α-Al2O3 (R-3c), vacancy of Al, charge +2, spin 3/2, about C1 symmetry, nucleus: Al with 6 O at 1.82 to 1.99 Å, 1.94 Å from the atom with the most spin / DFT-HSE06 (remark: a lower, rearranged state exists; the state is in doubt; the isotropic part lacks core polarization) / ²⁷Al Fermi contact coupling A_iso -7.91 MHz / ²⁷Al dipolar hyperfine coupling b (A∥ = a_iso + 2b) 0.44 MHz
wurtzite AlN (P63mc), As on N's site, charge +1, spin 1/2, about C3v symmetry, nucleus: Al with 4 N at 1.86 to 1.93 Å, 4.77 Å from the atom with the most spin, mean of 3 alike / DFT-HSE06 (remark: the isotropic part lacks core polarization) / ²⁷Al Fermi contact coupling A_iso 5.17 MHz / ²⁷Al dipolar hyperfine coupling b (A∥ = a_iso + 2b) 1.44 MHz